Crystal  Space group  Functional  Remark  Formation enthalpy [eV per atom]
rhombohedral Cs3H3KNa2P3  No. 146  PET-MAD-S 1.6+D3(BJ) (machine-learned potential)  -  -0.43
hexagonal Cd3SSe2  No. 186  HSE  -  -0.77
orthorhombic ordered Ga0.5Al0.5Sb  No. 31  rev-vdW-DF2  doubtful: it includes the strain energy of another functional's geometry  -0.13
Cd2Zn3S4Se  Imm2  DFT-LDA  doubtful: it includes the strain energy of another functional's geometry  -0.70